Computed values

r²SCAN gives Cu13Ge3WS16 (P-43n) a number of 3d electrons per copper atom in filled states of 9.7, a copper 3d band centre (filled states only, Fermi level at zero) of -2.28 eV, a number of 4s electrons per germanium atom in filled states of 1.3, a germanium 4s band centre (filled states only, Fermi level at zero) of -10.60 eV, a number of 4p electrons per germanium atom in filled states of 2.2 and a number of 5d electrons per tungsten atom in filled states of 5.0.
r²SCAN gives tetragonal CeSbN (P4/nmm, No. 129) a number of 5d electrons per cerium atom in filled states of 1.8, a cerium 5d band centre (filled states only, Fermi level at zero) of -3.36 eV, a number of 4f electrons per cerium atom in filled states of 1.0, a cerium 4f band centre (filled states only, Fermi level at zero) of -1.93 eV, a number of 5s electrons per antimony atom in filled states of 1.7 and an antimony 5s band centre (filled states only, Fermi level at zero) of -9.34 eV.
r²SCAN predicts that Mn5Si3-type pentamolybdenum trisilicide has a number of 4d electrons per molybdenum atom in filled states of 5.4, a molybdenum 4d band centre (filled states only, Fermi level at zero) of -2.90 eV, a number of 3p electrons per silicon atom in filled states of 2.7 and a silicon 3p band centre (filled states only, Fermi level at zero) of -4.30 eV.
r2SCAN+U predicts that monoclinic Ca2BiNiO6 (P21/m, No. 11) has a number of 3d electrons per nickel atom in filled states of 8.1, a nickel 3d band centre (filled states only, Fermi level at zero) of -3.31 eV, a number of 6s electrons per bismuth atom in filled states of 0.9, a bismuth 6s band centre (filled states only, Fermi level at zero) of -9.33 eV, a number of 6p electrons per bismuth atom in filled states of 1.1 and a bismuth 6p band centre (filled states only, Fermi level at zero) of -4.65 eV.